formula  case  method  remark  result
a 3-atom Ti cluster on hydroxylated α-Al2O3(0001), with 15.3 bridging OH per nm²  lowest form found, including any reaction with the surface  rev-vdW-DF2  the same calculation in r2SCAN+rVV10 missed its lab check; it reacts with the surface, and a lower structure may well be missing  cluster binding energy per atom vs. separated adatoms on the surface (positive = bound) 3.77 eV; E_form per atom (vs. bulk metal) 0.15 eV; average energy per atom needed to remove all atoms of the cluster from the surface to vacuum as free atoms 5.23 eV
Mo_3 on Si(111):CH3, one CH3 per outermost Si atom  putative global minimum, unreacted with the surface  rev-vdW-DF2  the same calculation in r2SCAN+rVV10 missed its lab check; an atom lies within the surface; includes the cost of raising sunken adatoms to the surface; rests on an intact structure that is metastable against reacting with the surface  cluster binding energy per atom vs. separated adatoms on the surface (positive = bound) 0.04 eV; energy cost of splitting off one atom as an isolated adatom 0.38 eV
a 5-atom Mo cluster on α-cristobalite SiO2(101) with 4.9 Si-CH3 per nm²  lowest form found, unreacted with the surface  PBEsol  the same calculation in r2SCAN+rVV10 missed its lab check; rests on an intact structure that is metastable against reacting with the surface  cluster binding energy per atom vs. separated adatoms on the surface (positive = bound) 3.61 eV; energy cost of splitting off one atom as an isolated adatom 5.02 eV; E_3 + E_2 − EN (adsorbed clusters, N the total number of atoms) 5.53 eV
3-atom W cluster on the TiN(111) surface terminated with a monolayer of NH substituting for the next N layer  putative global minimum, unreacted with the surface  RPBE  the same calculation in r2SCAN+rVV10 missed its lab check; rests on an intact structure that is metastable against reacting with the surface; an idealized termination  cluster binding energy per atom vs. separated adatoms on the surface (positive = bound) 0.71 eV; energy cost of splitting off one atom as an isolated adatom 1.34 eV; E_form per atom (vs. bulk metal) 3.21 eV; average energy per atom needed to remove all atoms of the cluster from the surface to vacuum as free atoms 4.45 eV
supported cluster of 6 molybdenum atoms on bare β-Mo2N(001)  putative global minimum, unreacted with the surface  r²SCAN+rVV10  this method missed its lab check; the slab's magnetism may be an artefact  cluster binding energy per atom vs. separated adatoms on the surface (positive = bound) 1.00 eV; energy cost of splitting off one atom as an isolated adatom 1.31 eV; E_form per atom (vs. bulk metal) 1.38 eV; average energy per atom needed to remove all atoms of the cluster from the surface to vacuum as free atoms 4.60 eV
Ir4 cluster adsorbed on monolayer WSe2  putative global minimum, unreacted with the surface  rev-vdW-DF2  the same calculation in r2SCAN+rVV10 missed its lab check  cluster binding energy per atom vs. separated adatoms on the surface (positive = bound) 1.52 eV; energy cost of splitting off one atom as an isolated adatom 2.43 eV; E_form per atom (vs. bulk metal) 3.35 eV; average energy per atom needed to remove all atoms of the cluster from the surface to vacuum as free atoms 4.36 eV
Al5/Cu(100)  putative global minimum, unreacted with the surface  PBEsol  the same calculation in r2SCAN+rVV10 missed its lab check; a larger cell may hold a lower, longer shape  cluster binding energy per atom vs. separated adatoms on the surface (positive = bound) 0.20 eV; energy cost of splitting off one atom as an isolated adatom 0.17 eV; E_form per atom (vs. bulk metal) -0.24 eV; average energy per atom needed to remove all atoms of the cluster from the surface to vacuum as free atoms 4.05 eV; E_3 + E_2 − EN (adsorbed clusters, N the total number of atoms) 0.53 eV
Sb_3 cluster on bare TaN(100) with a distorted cubic structure of the substrate  putative global minimum, unreacted with the surface  PBEsol  the same calculation in r2SCAN+rVV10 missed its lab check; a soft, vacancy-free slab, unlike the real crystal  cluster binding energy per atom vs. separated adatoms on the surface (positive = bound) 0.30 eV; energy cost of splitting off one atom as an isolated adatom 0.42 eV; average energy per atom needed to remove all atoms of the cluster from the surface to vacuum as free atoms 3.54 eV
a 2-atom In cluster on monolayer MoS2  lowest form found, unreacted with the surface  rev-vdW-DF2  the same calculation in r2SCAN+rVV10 missed its lab check  cluster binding energy per atom vs. separated adatoms on the surface (positive = bound) 0.11 eV; energy cost of splitting off one atom as an isolated adatom 0.21 eV; average energy per atom needed to remove all atoms of the cluster from the surface to vacuum as free atoms 1.40 eV
Ru2/Ti(0001)  putative global minimum, unreacted with the surface  r²SCAN+rVV10  this method missed its lab check; the slab's magnetism may be an artefact  cluster binding energy per atom vs. separated adatoms on the surface (positive = bound) 0.11 eV; energy cost of splitting off one atom as an isolated adatom 0.21 eV; E_form per atom (vs. bulk metal) 0.11 eV; average energy per atom needed to remove all atoms of the cluster from the surface to vacuum as free atoms 6.56 eV
2-atom Au cluster on the bare TiC(100) surface  putative global minimum, unreacted with the surface  r²SCAN+rVV10  this method missed its lab check  cluster binding energy per atom vs. separated adatoms on the surface (positive = bound) 0.32 eV; energy cost of splitting off one atom as an isolated adatom 0.63 eV; E_form per atom (vs. bulk metal) 1.06 eV; average energy per atom needed to remove all atoms of the cluster from the surface to vacuum as free atoms 2.75 eV
adsorbed Al 2-mer on O-modified Ru(0001) (2×2 adlayer, θ = 1/4, hcp threefold sites)  putative global minimum, unreacted with the surface  RPBE  the same calculation in r2SCAN+rVV10 missed its lab check; rests on an intact structure that is metastable against reacting with the surface  cluster binding energy per atom vs. separated adatoms on the surface (positive = bound) 0.00 eV; energy cost of splitting off one atom as an isolated adatom -0.01 eV; E_form per atom (vs. bulk metal) -0.18 eV; average energy per atom needed to remove all atoms of the cluster from the surface to vacuum as free atoms 3.34 eV
6-atom Ta cluster on the bare MgO(100) surface  putative global minimum, unreacted with the surface  PBEsol  the same calculation in r2SCAN+rVV10 missed its lab check  cluster binding energy per atom vs. separated adatoms on the surface (positive = bound) 3.99 eV; E_form per atom (vs. bulk metal) 2.73 eV; average energy per atom needed to remove all atoms of the cluster from the surface to vacuum as free atoms 6.20 eV; E_4 + E_2 − EN (adsorbed clusters, N the total number of atoms) 5.39 eV; E_3 + E_3 − EN (adsorbed clusters, N the total number of atoms) 7.52 eV
a 2-atom W cluster on β-Si3N4(0001) with 6.0 Si-H and 6.0 NH per nm²  lowest form found, including any reaction with the surface  rev-vdW-DF2  the same calculation in r2SCAN+rVV10 missed its lab check; it reacts with the surface, and a lower structure may well be missing  cluster binding energy per atom vs. separated adatoms on the surface (positive = bound) 1.48 eV; E_form per atom (vs. bulk metal) 3.99 eV; average energy per atom needed to remove all atoms of the cluster from the surface to vacuum as free atoms 4.74 eV